{"formula": "formation of WF5 and SiH3F from WF6 and SiH3 via gas-phase abstraction", "xc": "ωB97M-V//ωB97X-D3(BJ)", "Eckart tunneling factor at the highest transition state (100 °C)": 1, "Eckart tunneling factor at the highest transition state (200 °C)": 1, "Eckart tunneling factor at the highest transition state (300 °C)": 1, "Eckart tunneling factor at the highest transition state (400 °C)": 1}
{"formula": "exchange reaction Rh(CH2CHCH2)(CO)2(g) + Al(CH3)3(g) → Rh(CH3)(CO)2(g) + Al(CH2CHCH2)(CH3)2(g)", "xc": "ωB97M-V//ωB97X-D3(BJ)", "Eckart tunneling factor at the highest transition state (100 °C)": 1, "Eckart tunneling factor at the highest transition state (200 °C)": 1, "Eckart tunneling factor at the highest transition state (300 °C)": 1, "Eckart tunneling factor at the highest transition state (400 °C)": 1}
{"formula": "the gas-phase addition MoOCl4 + H2 → MoH(OH)Cl4", "xc": "ωB97M-V//ωB97X-D3(BJ)", "Eckart tunneling factor at the highest transition state (100 °C)": 41, "Eckart tunneling factor at the highest transition state (200 °C)": 5.6, "Eckart tunneling factor at the highest transition state (300 °C)": 2.9, "Eckart tunneling factor at the highest transition state (400 °C)": 2.1}
{"formula": "gas-phase reaction Hf(CH3O)(MeCp)2(CH3) + cyclo[CH2SiH2CH2SiH2] → Hf(CH2SiH2CH2SiH2CH3)(CH3O)(MeCp)2", "case": "second reactant: a molecular model of a carbosilane ring of two Si; surface modeled: a low-k organosilicate", "xc": "ωB97M-V//ωB97X-D3(BJ)", "remark": "another of the model's groups binds in the highest saddle, which may lie too low", "Eckart tunneling factor at the highest transition state (100 °C)": 1, "Eckart tunneling factor at the highest transition state (200 °C)": 1, "Eckart tunneling factor at the highest transition state (300 °C)": 1, "Eckart tunneling factor at the highest transition state (400 °C)": 1}
{"formula": "exchange reaction RhCl3(g) + Zn(C2H5)2(g) → Rh(C2H5)Cl2(g) + Zn(C2H5)Cl(g)", "xc": "ωB97M-V//ωB97X-D3(BJ)", "Eckart tunneling factor at the highest transition state (100 °C)": 1, "Eckart tunneling factor at the highest transition state (200 °C)": 1, "Eckart tunneling factor at the highest transition state (300 °C)": 1, "Eckart tunneling factor at the highest transition state (400 °C)": 1}
{"formula": "gas-phase reaction MoO2Br2 + SiH(OSiH3)3 → Mo(OSi(OSiH3)3)(OH)Br2", "case": "second reactant: a molecular model of a hydride; surface modeled: silica", "xc": "ωB97M-V//ωB97X-D3(BJ)", "Eckart tunneling factor at the highest transition state (100 °C, singlet path)": 2.5, "Eckart tunneling factor at the highest transition state (200 °C, singlet path)": 1.7, "Eckart tunneling factor at the highest transition state (300 °C, singlet path)": 1.4, "Eckart tunneling factor at the highest transition state (400 °C, singlet path)": 1.3}
{"formula": "gas-phase ligand exchange Cu(acac)2 + SiH2Cl2 → CuH(acac) + SiHCl2OC(CH3)(CHC(CH3)(O))", "case": "acac: acetylacetonate", "xc": "ωB97M-V//ωB97X-D3(BJ)", "Eckart tunneling factor at the highest transition state (100 °C)": 1, "Eckart tunneling factor at the highest transition state (200 °C)": 1, "Eckart tunneling factor at the highest transition state (300 °C)": 1, "Eckart tunneling factor at the highest transition state (400 °C)": 1}
{"formula": "gas-phase abstraction Ru(PhEt)(chd) + H → Ru(cyclo[C(CHCH3)CHCHCHCHCH])(chd) + H2", "case": "PhEt: ethylbenzene, chd: 1,3-cyclohexadiene", "xc": "ωB97M-V//ωB97X-D3(BJ)", "Eckart tunneling factor at the highest transition state (100 °C)": 3.7, "Eckart tunneling factor at the highest transition state (200 °C)": 2.2, "Eckart tunneling factor at the highest transition state (300 °C)": 1.7, "Eckart tunneling factor at the highest transition state (400 °C)": 1.5}